Computed values

With r²SCAN, we obtain for La4ScN5 (space group C2/m) a net magnetic moment of 0.00 μB/atom.

Calculations on CrNb4V2SiO20 (space group P2) with r2SCAN+rVV10 yield a net magnetic moment of 0.00 μB/atom.